DFT results

We ran r²SCAN+rVV10 on the reaction C3H9OSi* + H2 → C3H10OSi + H* at a full inhibitor layer of (dimethylamino)trimethylsilane (bound by SiMe3(NMe2) + H* → SiC3H9* + C2H7N; 2.7 per nm²) on amorphous MoO3 slab with a surface OH density of 4.1 per nm², modeling the native oxide on molybdenum (surface cell area 1.46 nm²) (remark: this method missed its lab check on layers' densities and losses; a higher saddle may lie on the way; one patch of a glass that a learned potential made) and found that its activation barrier (from the adsorbed state) is 1.32 eV and its transition-state energy (relative to the separated reactants) is 1.31 eV. We ran PBEsol on HSE06 geometries on Al on Si's site next to interstitial Cu in α-quartz SiO2 (P3221) (charge +1, spin 1/2, about C1 symmetry, nucleus: Al with 4 O at 1.67 to 1.81 Å, part of the defect, 2.73 Å from the atom with the most spin) (remark: the sign means little, as η is near 1) and found that its quadrupole coupling eQVzz/h of ²⁷Al is -14.1 MHz. We ran binary-encounter-Bethe (BEB) theory on Hartree-Fock orbitals with an ωB97M-V threshold on gaseous Mn(MeCp)(CO)3 (name: tricarbonyl(methylcyclopentadienyl)manganese) (remark: not checked against measurements; its ionization threshold is unsure; Hartree-Fock's electronic state may differ from DFT's) and found that its total electron-impact ionization cross section at 50 eV is 21.1 Å², its total electron-impact ionization cross section at 70 eV is 23.3 Å², its total electron-impact ionization cross section at 100 eV is 23.5 Å², its total electron-impact ionization cross section at 200 eV is 19.8 Å², its total electron-impact ionization cross section at 500 eV is 12.2 Å² and its total electron-impact ionization cross section at 1000 eV is 7.57 Å². When the reaction [C4H9S]* + MoCl5 → Cl* + [C4H9S]MoCl4 at a full inhibitor layer of butanethiol (bound by BuSH + OH* → C4H9S* + H2O; 3.1 per nm²) on a-Ta2O5 with an OH site density of 4.7 sites/nm² (A = 1.27 nm², P = 10 Pa) is calculated with transition-state theory on rev-vdW-DF2//r²SCAN+rVV10 (remark: not checked against measurements; a higher saddle may lie on the way; from a constrained structure, not a true saddle; one patch of a glass that a learned potential made; the products lie above the transition state; the slab has a lower form; with estimated vibrations), the Arrhenius activation energy of the reaction from the adsorbed state (400 °C) is 0.25 eV and the log10 of the rate constant of the reaction from the adsorbed state in s⁻¹ (400 °C) is 11.3. We ran LC-ωPBE-D3(BJ)/SMD//B3LYP-D4 with no outer waters on the aqueous conversion of [Ti(C4H3O5)(OH)(H2O)2] (distorted octahedral, singlet, ligand bound by 1 alcohol O and 2 carboxyl O) to [Ti(C4H4O5)(OH)2(H2O)] (trigonal bipyramidal, singlet, ligand bound by 1 alcohol O and 1 carboxyl O, protonated at carboxyl O) (balanced by liquid water; ligand, in any protonation state: L-malate) (remark: not checked against measurements) and found that its standard Gibbs energy change at 25 °C is 11.8 kJ/mol. We ran scalar-relativistic MP2 on an isolated pair of neutral Br and Ag atoms (lowest electronic state found, head-on collision, by centre-of-mass energy) (remark: not checked against measurements) and found that its distance of closest approach (at 1 eV) is 1.818 Å, its distance of closest approach (at 3 eV) is 1.741 Å, its distance of closest approach (at 10 eV) is 1.584 Å, its distance of closest approach (at 30 eV) is 1.378 Å, its distance of closest approach (at 100 eV) is 1.124 Å and its distance of closest approach (at 300 eV) is 0.899 Å. When Ru(CH2CHCHCH2)/Ru(0001) is calculated with rev-vdW-DF2, the net Bader charge on the adsorbate is -0.20 e, the work function change on adsorption (one adsorbate per 1.02 nm²) is -0.85 eV and the highest harmonic wavenumber of the adsorbate is 3114 cm-1. When a free-standing (100) film of 8 cation layers cut from tetragonal (P42/nmc) ZrO2 (indexed on a 3.6 × 3.6 × 5.2 Å cell, with 3 H2O taken up on each face per 37 Å² cell) is calculated with r²SCAN+rVV10 (remark: not checked against measurements; some molecules are loosely bound and turn easily; sensitive to the arrangement of H; the k-mesh can miss a band edge), the electron affinity (from the bulk band edge, mean of both faces) is 2.01 eV. We ran BEEF-vdW on rescaled rev-vdW-DF2 geometries on Hf in place of one Ni atom 0.7 Å below the Ni-terminated δ-Ni2Si(100) surface (axes b < a < c) (remark: the same calculation in rev-vdW-DF2 missed its lab check on pure metals; the clean slab may be magnetic) and found that its substitution energy (Hf taken from solid Hf, Ni returned to ferromagnetic solid Ni) is 0.67 eV. When the etch step *NbBr4 + *Br → NbBr5(g) (the Nb is an adatom, and takes Br from the terrace) on (110) surface of niobium carrying 3.3 Br per nm² on the terrace (1.23 nm² supercell) is calculated with RPBE//r²SCAN+rVV10 (remark: not checked against measurements), the reaction energy (to the separated products) is 4.24 eV. We ran DFT (PBEsol) on a single Ag adatom on Ag(111) under 1.5% of biaxial compression (remark: not checked against measurements) and found that its hopping diffusion barrier in the easiest direction is 0.060 eV. When randomly distributed Os_Si substitutional defects in OsSi (Pm-3m) (c = 6.1/100 per lattice site, or 12% relative to Si sites only, static ions, directional average) is calculated with PBEsol + Kubo-Greenwood (remark: not checked against measurements; run without spin, though such a defect may be magnetic; spin-orbit coupling, which is left out, would probably raise it), the residual resistivity is 154 μΩ cm and the residual resistivity per defect concentration is 25 μΩ cm per % of sites. We ran RPBE on r²SCAN geometries on the Si(Ti) defect in Al3Ti (I4/mmm) (chemical-potential range limited by precipitation of the pure elements or by vacancies forming spontaneously, without other compounds as competing phases) (remark: not checked against measurements) and found that its solution energy (Ti-rich, Si from bulk Si) is 2.76 eV and its solution energy (Al-rich, Si from bulk Si) is 1.21 eV. We ran PBE0-D3(BJ) on the gas-phase reaction Pt(hfac)2 → Pt(hfac) + hfac (hfac: hexafluoroacetylacetonato) (remark: not checked against measurements) and found that its bond dissociation enthalpy at 298 K is 473.7 kJ/mol and its reaction entropy at 298 K and 1 bar is 256 J/(mol K). We ran DFT (PBEsol) on substitutional Os (W site) at the 1/2⟨111⟩ dislocation of edge character in W (Im-3m) (b = 1/2⟨111⟩, line direction ⟨112⟩, slip plane (110), defect spacing of 7.7 Å along the line) and found that its distance from Os to its nearest atom (at the core) is 2.48 Å, its Löwdin charge of Os (at the core) is 0.23 e, its distance of its best site from the core's centre is 1.0 Å and its excess Voronoi volume of its best site in the clean core is -2.8 %. We ran DFT (LDA) on perovskite-type SrTiO3 in which zirconium replaces 1 of the titanium atoms in 4 formula units ((110) thin film at an equibiaxial strain of 0%, P1 phase, pseudocubic coordinates with a ≤ b, single-domain response at fixed strain and 0 K) (remark: the same calculation in r2SCAN+rVV10 missed its lab check; a very soft mode makes the permittivity uncertain normal to the film; for one orientation of the dopants; the cell is polar, so this may be a frozen ferroelectric's response; omits the quantum motion that keeps real SrTiO3 non-polar) and found that its mean static permittivity is 106, its static permittivity normal to the film is 133, its static permittivity along a is 120, its static permittivity along b is 133 and its static permittivity along c is 65.2. We ran DFT (PBEsol) on charge-compensated La-doped tetragonal ZrO2 (P42/nmc) with La on 6.25% of cation sites and vacancies on 1.56% of O sites (+3% biaxial strain relative to the polar phase's (111) plane, lowest-energy orientation for this phase, one Zr30La2O63 SQS cell) (remark: not checked against measurements; the tetragonal cell is distorted, and is tetragonal only on average) and found that its shortest edge of the pseudocubic cell is 5.158 Å, its middle edge of the pseudocubic cell is 5.175 Å and its longest edge of the pseudocubic cell is 5.274 Å. When a 4-layer stack of GaS in AbbA BccB AbbA BccB stacking (bottom-up stacking notation, uppercase anions) is calculated with DFT (LDA) (remark: not checked against measurements; the LDA lacks long-range dispersion), the interlayer binding energy (per interface) is 8.47 meV/Å². We ran ωB97M-V without VV10//ωB97X-D3(BJ) on gaseous [LiF]2 (name: lithium fluoride dimer) (remark: not checked against measurements) and found that its mean static electronic polarizability is 2.53 Å³. We ran hybrid DFT (HSE06) on the Co(i) defect in o-HfO2 (Pca2_1) (remark: a lower state may be missing; less sure for a partly filled d or f shell; the host's gap may be too narrow; this method missed its lab check) and found that its transition level above valence band (0/-1) is 5.29 eV and its transition level below conduction band (0/-1) is 0.78 eV. When an O atom (neighbours In at 2.10 Å (which has 4 O), In at 2.12 Å (5 O), In at 2.21 Å (5 O); 2.67 Å from the defect) at an O vacancy holding one H (charge +1; as H on metal; the missing O was bonded to 3 In; nearest metals In at 2.2 Å, In at 2.2 Å, In at 2.3 Å, In at 3.8 Å and In at 3.8 Å) in non-crystalline In2O3 is calculated with r²SCAN ΔSCF (remark: not checked against measurements; a learned potential made the glass; without the cell's charged background, about 0.2 eV higher per unit of positive charge), the core-level O 1s binding-energy shift (relative to its element's mean in the defect-free film) is 0.01 eV. When a C atom (bonded to 2 H and 2 C; 2.9 Å above the adsorbate-free surface's top heavy atom) of intact adsorbed butanal on bare TiN(100) (coverage 0.86 per nm²) is calculated with RPBE ΔSCF on r²SCAN+rVV10 geometries (remark: not checked against measurements; the hole is probably overscreened in this small cell), the core-level C 1s binding-energy shift (relative to C bonded to 2 H and 2 C in gaseous butanal, 1.52 and 1.52 Å from its heavy neighbours, after adding the adsorbate-free surface's work function) is -2.68 eV. When an O atom (bonded to 3 Ga; 2.73 Å from the defect) at interstitial H (charge -1; as H on metal; nearest metals Ga at 1.6 Å, Ga at 2.2 Å, Ga at 2.5 Å, Ga at 2.6 Å and Ga at 3.2 Å) in amorphous Ga2O3 is calculated with HSE06 on r²SCAN geometries (remark: such values missed their lab check; a learned potential made the glass; usually not the lowest form at this charge; includes a lasting rearrangement of the glass), the quadrupole coupling C_Q of ¹⁷O is 3.51 MHz. When the dissociation of Al(N(CH3)2)F* into AlF* and N(CH3)2* on Al/Ni-terminated NiAl(110) is calculated with RPBE//rev-vdW-DF2, the activation barrier from the adsorbed reactant is 1.16 eV.